Computed values

MS0 gives the (010) surface of MgCuInTe3 [Cm] (6.6 Å film) a calculated band-gap energy of 1.02 eV. r2SCAN meta-GGA gives the (1 0 0) face of Ba$_{2}$Y$_{2}$Ge$_{2}$O [I4/mmm] (11.6 Å film) a mean NN distance of 2.740 Å, an extent of the slab's atomic coordinates along the surface normal of 9.470 Å and a separation of the closest pair of atoms of 2.210 Å. HSE06 hybrid DFT predicts that a Cu-for-Pd substitution (site 3 of 3) in PtPd$_{5}$GeSi$_{2}$ [Amm2] (1 in 20) (remark: doubtful: it includes the strain energy of another functional's geometry) has a substitution energy E$_{sub}$ of 0.83 eV. r2SCAN meta-GGA gives the (11$\bar{2}$0) face of Hf$_{2}$TaC$_{2}$N [P3m1] (9.6 Å film) an electronic density of states near the Fermi level (within about 0.2 eV) of 0.319 states/eV per atom.